Computed values

triclinic IrP<sub>3</sub>O<sub>9</sub> [P-1] by Boltzmann equation in the hybrid HSE06 → share of the lattice thermal conductivity that is tunnelling between modes in HSE06 at 300 K 5.55 %, ratio of the best direction's lattice thermal conductivity to the worst's at 300 K by the Boltzmann equation in HSE06 1.47, lattice thermal conductivity in its worst direction at 300 K by the Boltzmann equation in HSE06 4.59 W/(m K), mean width of the phonons, as a share of their frequency, in HSE06 at 300 K 1.5 %, mean lattice thermal conductivity at 300 K by the Boltzmann equation in HSE06 5.77 W/(m K)
LaMn2Ni3 [P6/mmm] by DFT-r2SCAN → density 7.52 g/cm³, energy above competing phases 39 meV/atom, cohesive energy 4.30 eV/atom, states at Fermi level 0.50 per eV per atom
PbPr2Se4 [I-42d] by DFT-HSE06 (remark: 4f levels left out) → calculated least direct gap 2.41 eV, calculated band gap with spin-orbit coupling 2.05 eV
orthorhombic La<sub>3</sub>ZnSi<sub>3</sub> [Cmcm] by DFT-r2SCAN → formation energy -0.65 eV per atom
rhombohedral Sm<sub>2</sub>H<sub>4</sub>Se [R-3m] by HSE06+D3 (remark: 4f levels left out) → calculated band gap 1.91 eV
hexagonal Nb<sub>2</sub>FeCo<sub>3</sub> [P6<sub>3</sub>/mmc] by DFT-r2SCAN → shear modulus 73 GPa, Young's modulus 193 GPa
Magnéli phase V<sub>6</sub>O<sub>11</sub> by r2SCAN, with independent particles → film's extinction coefficient k at 365 nm 0.60, film's refractive index n at 365 nm 2.65
β-Ni<sub>2</sub>P<sub>2</sub>O<sub>7</sub> by r2SCAN+U → magnetic moment 0.00 μB per atom
tetragonal CuHg<sub>2</sub>BSe<sub>4</sub> [I-4] by DFT-HSE06 → magnetic moment 0.00 μB per atom
CaNb2O4 [Pbcm] by DFT-r2SCAN → lattice thermal conductivity along a at 300 K by the Boltzmann equation in r2SCAN 34.40 W/(m K), lattice thermal conductivity along b at 300 K by the Boltzmann equation in r2SCAN 11.44 W/(m K), lattice thermal conductivity along c at 300 K by the Boltzmann equation in r2SCAN 32.02 W/(m K), free path beyond which half of the heat is carried at 300 K by the Boltzmann equation in r2SCAN 68.6 nm, mean lattice thermal conductivity with one isotope of each element at 300 K by the Boltzmann equation in r2SCAN 26.49 W/(m K), share of the heat-carrying phonons' scattering that is by four-phonon collisions at 300 K by the Boltzmann equation in r2SCAN 3.3 %
orthorhombic Cs<sub>2</sub>PtS<sub>2</sub> [Immm] by r2SCAN+rVV10 → lattice thermal conductivity along a at 300 K by the Boltzmann equation in r2SCAN 10.00 W/(m K), lattice thermal conductivity along b at 300 K by the Boltzmann equation in r2SCAN 2.01 W/(m K), lattice thermal conductivity along c at 300 K by the Boltzmann equation in r2SCAN 2.28 W/(m K), free path beyond which half of the heat is carried at 300 K by the Boltzmann equation in r2SCAN 20.8 nm, mean lattice thermal conductivity with one isotope of each element at 300 K by the Boltzmann equation in r2SCAN 4.80 W/(m K), share of the heat-carrying phonons' scattering that is by four-phonon collisions at 300 K by the Boltzmann equation in r2SCAN 13.1 %
SmP3O9 (samarium(III) metaphosphate) [C2221] by DFT-HSE06 (remark: 4f levels left out) → calculated band gap 7.57 eV